When ScNi₆C₂TeS (Pm, no. 6) is calculated with DFT (LDA) (remark: doubtful: the cell and its end members may not have kept one structure), the energy of mixing ΔE_mix (reference states: ScNi₆C₂Te₂ and ScNi₆C₂S₂, both in space group Pm) is -3.226 meV per atom.